Calculated properties

formula  symmetry  system  measured  theory  remark  ionization energy [eV]
BiSbTe3  R3m  freestanding sheet, 2 layers thick  -  HSE06@PBE  doubtful  4.81
Ga3Al2P5  R3m  (11-20) surface, 3.9 Å film  -  PBE+D3  -  5.95
(001) CuS3Ta surface  Pnma  slab thickness = 5.8 Å  -  DFT-PBEsol  -  5.45
LiInO2  I41/amd  (100) surface, 4.3 Å film  -  PBE+rVV10L  -  5.50
(100) rutile germanium(IV) oxide surface  P4_2/mnm  slab thickness = 11.1 Å  -  HSE06@PBE  -  9.81
(001) Ruddlesden-Popper dibarium stannate surface  I4/mmm  slab thickness = 13.2 Å  -  HSE06@PBE  -  5.00
ZrSSe  P3m1  sheet, 1 layer  -  PBE+D3(BJ)  -  5.76
(010) BeHgTe3Zn surface  Cm  slab thickness = 4.3 Å  -  PBE+D3(BJ)  -  5.26
Al2AsBi  R3m  (11-20) surface, 8.4 Å film  -  DFT-HSE06  -  5.00
CuSbS2  Pnma  (100) surface, 6.0 Å film  CuSbS2 (Pnma): ionisation energy = 4.98 eV (surface cleaned in vacuo, no thermal treatment, Sb- and S-rich surface, XPS)  PBE+D3(BJ)  -  4.93
diaspore (AlHO2)  -  (010)-oriented surface, slab thickness = 7.1 Å  -  revPBE  -  6.36
MoSeTe  P-3m1  freestanding sheet, 2 layers thick  -  DFT (LDA)  -  5.71
(11-20) CGe2Sn3 surface  P3m1  slab thickness = 4.1 Å  -  PBE+rVV10L  -  4.50
WTiMoS6  Cm  sheet, 2 layers  -  optB88-vdW  doubtful  6.26
MgSiN2 (magnesium silicon nitride)  P3m1  (11-20)-oriented surface, slab thickness = 4.7 Å  -  DFT (LDA)  -  5.51
(11-20) CGe2Si3 surface  P3m1  slab thickness = 3.6 Å  -  DFT-PBE  -  4.87
SnO (tin(II) oxide)  Pmn2_1  freestanding sheet, 2 layers thick  SnO (P4/nmm): ionisation energy = 4.65 eV (film, p-type, measured in air, photoelectron spectroscopy in air)  PBE+D3  -  4.94
HfSSe  P3m1  freestanding sheet, 3 layers thick  -  DFT-PBE  -  5.69
GaInSe2  P3m1  freestanding sheet, 1 ML  -  DFT (LDA)  doubtful  6.14
(11-20) CdSe2Zn surface  R3m  slab thickness = 6.2 Å  -  HSE06@PBE  -  6.25
(001) β-NOTa surface  -  slab thickness = 5.1 Å  -  rSCAN  -  7.21
Ga3AlN2P2  Cm  (010) surface, 7.0 Å film  -  r2SCAN+D3(BJ)  -  5.63
(010) As2GaIn2Sb surface  Cm  slab thickness = 8.6 Å  -  DFT-r2SCAN  -  4.98
(010) Br4KSc surface  Cmmm  slab thickness = 15.9 Å  -  DFT-PBE  -  6.66
GaInSSe  R3m  freestanding sheet, 2 layers thick  -  rev-vdW-DF2  doubtful  5.85
GeSb2Se2Te2  R3m  freestanding sheet, 2 layers thick  -  rev-vdW-DF2  doubtful  5.25
(10-10) wurtzite cadmium(II) selenide surface  -  slab thickness = 14.9 Å  CdSe (wurtzite, P63mc): ionisation energy = 6.62 eV (photothreshold)  HSE06@PBE  -  6.21
(11-20) AlGaN2 surface  P3m1  slab thickness = 7.9 Å  -  HSE06@PBE  -  6.57
diamond-cubic Ge  Fd-3m  (111) surface, 13.3 Å film, hydrogen-capped  -  DFT-PBE  -  4.44
PtS8SnZr2  C2/m  freestanding sheet, 1 ML  -  PBE+D3(BJ)  -  6.34
BrClIn2O2  Pmm2  freestanding sheet, 1 ML  -  PBE+D3  doubtful  7.41
Pb3Sn2S5  C2/m  (010) surface, 8.4 Å film  -  DFT-PBE  -  4.52